Compound & Symmetry & Case & Theory & Remark & Activation energy for net-transport (non-tracer) diffusion of W in the basal plane at 300 °C [eV] & lg(D⊥c/(cm²/s)) of W, net-transport non-tracer diffusivity, T = 100 °C & lg(D⊥c/(cm²/s)) of W, net-transport non-tracer diffusivity, T = 300 °C & lg(D⊥c/(cm²/s)) of W, net-transport non-tracer diffusivity, T = 400 °C \\
\hline
W5Si3 & I4/mcm & stoichiometric crystal & RPBE + transition-state theory with r2SCAN vibrations & the same calculation in r2SCAN missed its lab check on diffusion in compounds; leaves out a mechanism that could be faster; a lower path may exist & 4.59 & -62.1 & -40.5 & -34.5 \\
Al5W & P6322, #182 & W-rich by 0.2 at.% & RPBE + transition-state theory with r2SCAN vibrations & the same calculation in r2SCAN missed its lab check on diffusion in compounds; a lower path may exist & 2.55 & -38.1 & -26.0 & -22.7 \\